According to r2SCAN meta-GGA, a Zn atom (bonded to 4 O; 3.55 Å from the defect) at an O vacancy (charge 0; the missing O was bonded to 2 Ga and 1 Zn; nearest metals Ga at 1.4 Å, Zn at 1.4 Å, Ga at 2.1 Å, Zn at 3.5 Å and Zn at 3.6 Å) in amorphous InGaZnO4 quenched at 3 K/ps (remark: such values missed their lab check; a learned potential made the glass) has a ⁶⁷Zn quadrupolar coupling constant C_Q of 26.3 MHz and an asymmetry parameter η of the electric field gradient tensor of 0.62.